CH₂C(O)N* dissociation into CH₂* and NCO* on Cu(111) by rev-vdW-DF2 (remark: not checked against measurements) -> ΔE_r (each adsorbed species calculated separately) -0.20 eV
reaction Ru(EtCp)2* + H* → Ru(EtCp)* + EtCpH* on Ru/Si-terminated CsCl-type RuSi(110), EtCpH: 1-ethylcyclopentadiene by RPBE//rev-vdW-DF2 (remark: this method puts whole depositions too far uphill) -> ΔE_r (each adsorbed species calculated separately) -0.20 eV
surface reaction cyclo[CH(CH₂CH₃)CH₂CH₂CH₂CH₂](ads) → cyclo[C(CH₂CH₃)CH₂CH₂CH₂CH₂](ads) + H(ads) on Co(0001) by r2SCAN+rVV10//rev-vdW-DF2 (remark: not checked against measurements) -> ΔE_r (each adsorbed species calculated separately) 0.57 eV
bare Ru(0001), reaction Ru(chd)(CO)3 → C9H7O3Ru* + H* (by C-H scission; Ru(chd)(CO)3 = tricarbonyl(1,3-cyclohexadiene)ruthenium) at a full inhibitor layer of butylphosphonic acid (bound by BuPO3H2 → PC4H10O3* + ½ H2; 5.7 per nm²), less one molecule per cell,, 1.57 nm² cell by optB88-vdW//r2SCAN+rVV10 (remark: not checked against measurements; the reference layer relaxed to a lower form) -> energy of the adsorbed products relative to the separated reactants 1.79 eV
reaction Ni(Cp)* → Ni* + (Cp)* on Si-terminated NiSi2(111) by r2SCAN+rVV10//rev-vdW-DF2 (remark: this method puts whole depositions too far uphill) -> ΔE_r (each adsorbed species calculated separately) 0.31 eV
OH-terminated amorphous SiO₂ (4.1 groups/nm²) bearing O-Ru(PhEt)(Et-chd·H)* formed from Ru(PhEt)(Et-chd) and O-H*, reaction Ru(PhEt)(Et-chd·H)* + H2 → Ru(Et-chd·H)(H2)* + PhEt, 1.45 nm² cell by ωB97M-V//r2SCAN+rVV10 (remark: not checked against measurements; one patch of a glass that a learned potential made; the precursor's own reaction is doubtful; the slab has a lower form) -> net reaction energy with reactants and products at infinite separation 1.59 eV
amorphous Al₂O₃ film surface with an areal OH density of 7.2/nm², reaction O-H* + MoCl5 → O-MoCl4* + HCl at a full inhibitor layer of butylphosphonic acid (bound by BuPO3H2 + OH* → PC4H10O3* + H2O; 5.4 per nm²), less one molecule per cell,, 1.11 nm² cell by optB88-vdW//r2SCAN+rVV10 (remark: not checked against measurements; one patch of a glass that a learned potential made; the reference layer relaxed to a lower form; the slab has a lower form) -> net reaction energy with reactants and products at infinite separation -0.14 eV
CH₂C* dissociation to CHC* + H* on the CoAl(110) surface exposing both Al and Co by optB88-vdW//rev-vdW-DF2 (remark: not checked against measurements) -> ΔE_r (each adsorbed species calculated separately) 0.00 eV
a-WO₃ surface (4.1 OH nm⁻²) representing the native oxide of tungsten, reaction O-H* + MoO2Cl2 → O-MoO2Cl* + HCl, 1.46 nm² cell by r2SCAN+rVV10 (remark: not checked against measurements; one patch of a glass that a learned potential made) -> reaction energy between isolated reactants and isolated products, surface annealed -0.16 eV
phosphorus-doped oxide (PSG) with 1 P per 8 Si (Si₃₂P₄O₇₄ cell), reaction Si-O + H2 → Si-H + H-O of one molecule with one Si-O bond, at one 1.63 Å bond picked as typical, with the attacked Si bonded to 4 O, and the leaving O to 2 Si at an angle of 130° to the bond by r2SCAN on r2SCAN+rVV10 geometries (remark: the same calculation in r2SCAN+rVV10 missed its lab check on reaction energies; the glass is a bond-switching model) -> ΔE_rxn (vs. free molecule + empty glass, negative = favourable) 1.54 eV
elementary step Al(CH₃)ClI* + * → Al(CH₃)I* + Cl* on θ-CuAl₂(001) with Al termination by optB88-vdW//rev-vdW-DF2 (remark: this method puts whole depositions too far uphill) -> ΔE_r (each adsorbed species calculated separately) 0.09 eV
Si(100)-(2×1), with one H on each dimer atom, reaction Si3H8 → SiH(SiH3)2* + H* (opening one of the surface's Si-Si bonds), 1.18 nm² cell by optB88-vdW//r2SCAN+rVV10 (remark: not checked against measurements) -> energy of the adsorbed products relative to the separated reactants -0.61 eV
the reaction Mo(cyclo[CCHCHCHCHCH])(CO)3* → Mo(CO)3* + cyclo[CCHCHCHCHCH]* on Mo(110) by r2SCAN+rVV10//rev-vdW-DF2 (remark: this method puts whole depositions too far uphill) -> ΔE_r (each adsorbed species calculated separately) -0.56 eV
a-Si₃N₄ with 4.3 NH₂/nm² and 4.3 NH/nm², reaction N-H* + HfCpCl3 → N-Hf(C5H5)Cl2* + HCl (HfCpCl3 = trichloro(cyclopentadienyl)hafnium), 1.16 nm² cell by ωB97M-V//r2SCAN+rVV10 (remark: not checked against measurements; its edge-sharing tetrahedra may be unusually reactive; one patch of a glass that a learned potential made; the slab has a lower form) -> net reaction energy with reactants and products at infinite separation -0.42 eV
porous organosilica glass (SiCOH) with Me/Si = 2/3 (simulation cell: Si₂₇C₁₈O₄₅H₅₄), reaction Si-O + HF → Si-F + H-O of one molecule with one Si-O bond, at one 1.62 Å bond picked for a low transition state, with the attacked Si bonded to 3 O and 1 C, and the leaving O to 2 Si at an angle of 136° to the bond by rev-vdW-DF2 on r2SCAN+rVV10 geometries (remark: the same calculation in r2SCAN+rVV10 missed its lab check on reaction energies; the glass is a bond-switching model) -> ΔE_rxn (vs. free molecule + empty glass, negative = favourable) -0.20 eV
amorphous HfO2 with 6.7 OH per nm², reaction O-[C3H9Si]* + Hf(NMe2)4 → O-Hf(NMe2)3* + [C3H9Si]NMe2 (Hf(NMe2)4 = tetrakis(dimethylamido)hafnium) at a full inhibitor layer of methoxytrimethylsilane (bound by SiMe3(OMe) + H* → SiC3H9* + CH4O; 2.5 per nm²), 1.19 nm² cell by ωB97M-V//r2SCAN+rVV10 (remark: not checked against measurements; one patch of a glass that a learned potential made; other bonds change too) -> energy of the adsorbed products relative to the separated reactants -0.49 eV, net reaction energy with reactants and products at infinite separation -0.27 eV
the reaction CH3CH2CH3* → CH3CH2CH2* + H* on Si-terminated C54-TiSi2(111) by r2SCAN+rVV10//rev-vdW-DF2 (remark: not checked against measurements) -> ΔE_r (each adsorbed species calculated separately) 0.06 eV
loss of one H atom from adsorbed CNH₂ to the W(110) surface, leaving CNH* and H* by r2SCAN+rVV10//rev-vdW-DF2 (remark: not checked against measurements) -> ΔE_r (each adsorbed species calculated separately) -0.79 eV
the reaction cyclo[C(CH)CHCHCHCH]* + O* → cyclo[C(C)CHCHCHCH]* + OH* on Rh(111) by RPBE//rev-vdW-DF2 (remark: not checked against measurements) -> ΔE_r (each adsorbed species calculated separately) 0.34 eV
TiN(100) (clean surface), reaction RuCp2 → C10H9Ru* + H* (by C-H scission, with the H going to the surface's N; RuCp2 = bis(cyclopentadienyl)ruthenium) at a full inhibitor layer of butanal (bound by butanal → C4H7O* + ½ H2; 5.6 per nm²), less one molecule per cell,, 1.78 nm² cell by r2SCAN+rVV10 (remark: not checked against measurements; a spectator ligand has slipped on or left its metal) -> energy of the adsorbed products relative to the separated reactants 2.84 eV
CH₂OH(ads) → CHOH(ads) + H(ads) on NiSi(010) (Ni/Si termination, b < a < c) by RPBE//rev-vdW-DF2 (remark: not checked against measurements) -> ΔE_r (each adsorbed species calculated separately) 0.25 eV
reaction Al(CH3CH(CH2)CH3)2(CH3O)* → Al(CH3CH(CH2)CH3)2* + CH3O* on Al-terminated Al3Ta(110) by RPBE//rev-vdW-DF2 (remark: this method puts whole depositions too far uphill; a bond is so stretched that an adsorbate may be little more than its pieces) -> ΔE_r (each adsorbed species calculated separately) 0.54 eV
the reaction Si3H8* → SiH3SiH2* + SiH3* on Sc/Si-terminated ScSi(010) (axes c < a < b) by optB88-vdW//rev-vdW-DF2 (remark: not checked against measurements) -> ΔE_r (each adsorbed species calculated separately) -0.70 eV
loss of one H atom from adsorbed RuO₃(OH) to the surface, forming RuO₄* and H*, on Al-terminated RuAl(100) by rev-vdW-DF2 (remark: this method puts whole depositions too far uphill; the surface itself rearranges) -> ΔE_r (each adsorbed species calculated separately) 0.25 eV
SiH₃* dissociation to SiH₂* + H* on the Ti₅Si₃(0001) surface exposing both Si and Ti by optB88-vdW//rev-vdW-DF2 (remark: not checked against measurements; the program warned about an electronic state) -> ΔE_r (each adsorbed species calculated separately) -0.61 eV
formation of Ir(CH₃CH(CH₂)CH₃)F₅* and Al(CH₃CH(CH₂)CH₃)2F* from IrF₅* and Al(CH₃CH(CH₂)CH₃)3F* on the Al/Ir-terminated IrAl(110) slab by r2SCAN+rVV10//rev-vdW-DF2 (remark: this method puts whole depositions too far uphill; a bond is so stretched that an adsorbate may be little more than its pieces) -> ΔE_r (each adsorbed species calculated separately) -1.06 eV
the reaction acac* + CH3CH2OH* → Hacac* + CH3CH2O* on Ir(111), Hacac: acetylacetone (enol), acac: acetylacetonate by rev-vdW-DF2 (remark: not checked against measurements) -> ΔE_r (each adsorbed species calculated separately) 0.21 eV
the reaction CH3C(C)CH2* → CH3C(C)CH* + H* on Ni(111) by RPBE//rev-vdW-DF2 (remark: not checked against measurements) -> ΔE_r (each adsorbed species calculated separately) -0.03 eV
Ta(NH₂)Cl₃* → Ta(NH)Cl₃* + H* on the N-terminated ε-TaN(101̄1) surface by optB88-vdW//rev-vdW-DF2 (remark: this method puts whole depositions too far uphill) -> ΔE_r (each adsorbed species calculated separately) -1.11 eV
reaction SiO* → O* + Si* on Si-terminated MnP-type RhSi(011) (axes b < a < c) by optB88-vdW//rev-vdW-DF2 (remark: not checked against measurements) -> ΔE_r (each adsorbed species calculated separately) 1.24 eV
reaction Rh(Me-amd)* → Rh* + Me-amd* on Al/Rh-terminated RhAl(110), Me-amd: N,N'-dimethylacetamidinate by r2SCAN+rVV10//rev-vdW-DF2 (remark: this method puts whole depositions too far uphill) -> ΔE_r (each adsorbed species calculated separately) -0.06 eV
SiH₂N(CH₃)₂* → N(CH₃)₂* + SiH₂* over the Si-terminated (011) facet of IrSi (b < a < c) by r2SCAN+rVV10//rev-vdW-DF2 (remark: not checked against measurements) -> ΔE_r (each adsorbed species calculated separately) 0.46 eV